r2SCAN ΔSCF on r2SCAN+rVV10 geometries predicts that a surface Rh atom (bonded to 9 Rh, and to F of the adsorbate; level with the adsorbate-free surface's top heavy atom; one of 2 alike) beside intact adsorbed TaF5 on clean Rh(111) (coverage 1.01 per nm²) (remark: its lab check passed, but had no case like this) has a binding energy of the Rh 3d5/2 photoemission line (zero at the Fermi level, calibrated using one measured line) of 306.98 eV, a ΔBE(Rh 3d5/2) vs. the substrate peak of -0.24 eV, a Rh 3d5/2 initial-state shift vs. the substrate line of -0.27 eV and a final-state component of the Rh 3d5/2 CLS (referenced to the substrate line) of 0.03 eV.